rhombohedral Cl3 H1 I4 K8 (space group R-3m, rhombohedral) by r²SCAN+rVV10 → electric field gradient (EFG) Vzz at hydrogen nuclei -0.015 ×10²¹ V/m², (Vxx − Vyy)/Vzz at the H site 0.00, size of the H NMR quadrupolar coupling CQ 0.0011 MHz, H NQR frequency ν_NQR (highest line) 0.0008 MHz, electric field gradient (EFG) Vzz at chlorine nuclei -1.36 ×10²¹ V/m², (Vxx − Vyy)/Vzz at the Cl site 0.29
monoclinic Mg1 Ni2 O4 (space group Cm, monoclinic) by r²SCAN+U shifted to the HSE06 gap → refractive index n (λ → ∞) 2.54, electronic dielectric constant 6.44, index of refraction n for 589 nm light 3.01, long-wavelength Δn 0.152, birefringence Δn at 589 nm 0.247, direct absorption onset at α = 1 μm⁻¹ 1.82 eV
KYGeS3 (space group P21/m) by r²SCAN+rVV10 shifted to the HSE06 gap → computed absorption threshold measured from the band-gap energy 0.14 eV, direct absorption onset at α = 10 μm⁻¹ 2.63 eV, α_dir(589 nm) 4.2 per μm, maximum theoretical PV efficiency for a 0.5-micrometer-thick absorber (direct absorption only) 22.6 %
cubic Ag4 Bi1 Sr1 (space group F-43m, cubic) by r2SCAN (remark: metallic, and in good metals electrons carry most of the heat) → B/G ratio 2.91, longitudinal wave speed cL 3.28 km/s, transverse elastic wave velocity vt 1.59 km/s, mean acoustic wave velocity 1.79 km/s, θD 189 K, amorphous limit of the lattice thermal conductivity 0.45 W/m-K
cubic Cu1 F6 Fr2 Tl1 (space group Fm-3m, cubic) by r²SCAN shifted to the HSE06 gap → refractive index n (λ → ∞) 2.03, electronic dielectric constant 4.11, index of refraction n for 589 nm light 2.79, direct absorption onset at α = 1 μm⁻¹ 2.04 eV, computed absorption threshold measured from the band-gap energy 0.01 eV, direct absorption onset at α = 10 μm⁻¹ 2.21 eV
monoclinic Cd1 O8 Pu1 Te2 (space group C2/m, monoclinic) by r²SCAN+rVV10 → magnetic moment 0.17 μB per atom
Ba3Mg2Ga4 (space group C2/m) by r2SCAN → number of 5p electrons per barium atom in filled states 6.0, mean energy of the filled barium 5p states measured from the Fermi level -14.04 eV, number of 4s electrons per gallium atom in filled states 1.4, mean energy of the filled gallium 4s states measured from the Fermi level -5.92 eV, number of 4p electrons per gallium atom in filled states 3.0, mean energy of the filled gallium 4p states measured from the Fermi level -1.71 eV
cubic Br6 Lu1 Na1 Rb2 (space group Fm-3m, cubic) by r²SCAN+rVV10 → density of states effective mass for electrons 0.38 mₑ, electron effective density of states (Nc) at 300 K 5.9e+18 cm⁻³, energy separation to the next conduction band 0.08 eV, effective mass of holes 1.7 mₑ, valence-band density-of-states effective mass 6.8 mₑ, Nv at 300 K 4.5e+20 cm⁻³